Computed values

| formula | system | functional | spin magnetic moment within the atom-centered spheres of the SiO at 5.53 fs into the trajectory [Bohr magnetons] | spin magnetic moment within the atom-centered spheres of the SiO at 11.58 fs into the trajectory [Bohr magnetons] | spin magnetic moment within the atom-centered spheres of the SiO at 18.76 fs into the trajectory [Bohr magnetons] | spin magnetic moment within the atom-centered spheres of the SiO at 28.63 fs into the trajectory [Bohr magnetons] | spin magnetic moment within the atom-centered spheres of the SiO at 38.99 fs into the trajectory [Bohr magnetons] | spin magnetic moment within the atom-centered spheres of the SiO at 50.54 fs into the trajectory [Bohr magnetons] |
|---|---|---|---|---|---|---|---|---|
| Si₀.₅Ge₀.₅(100) (2×1), H-capped on every dimer atom, with 13.1 nm⁻² of extra O added | recoil ejection of SiO from the surface, kick along the outward normal to the group SiO as a whole with ligands that it shared with its neighbours, which has 3 Si-O and 1 O-Si bonds to the surface and whose Si lies 4.83 Å below the highest atom, 1.22 nm² cell at 0 K, one trajectory after a recoil of 22.4 eV | r2SCAN molecular dynamics | 0.00 | 0.00 | 0.34 | 0.18 | 0.05 | 0.06 |